Simulation summary

Formula	Case	Functional	Remark	Work function of the uncoated surface [eV]
Cu(111) (clean surface)	ordered monolayer of the phosphonic acid C11H23O3P (R-PO(OH)2 → RPO3H* + ½ H2, R = undec-10-enyl), 3.64 molecules per nm², 1 per cell	optB88-vdW on rev-vdW-DF2 geometries	not checked against measurements; noisy by about 0.05 eV	5.08